r2SCAN+rVV10 run on ZrSiSe(001) (P4/nmm)/SrSiO3(11-1) (C2/c) interface finished: minimum interfacial distance = 2.20 Å, interface dipole = 0.52 eV
r2SCAN+rVV10 run on Nb4O5(100) (P42/nmc)/Ba2BiSbO6(11-20) (R-3) interface finished: minimum interfacial distance = 1.81 Å, interface dipole = 0.97 eV
r2SCAN+rVV10 run on P21/m Nb2Se3(10-1) on P-43m Cu3NbSe4(110) finished: minimum interfacial distance = 2.35 Å, interface dipole = 0.04 eV
r2SCAN+rVV10 run on TiB(001) (Pnma)/AcOBr(001) (P4/nmm) interface finished: minimum interfacial distance = 2.69 Å, interface dipole = 0.54 eV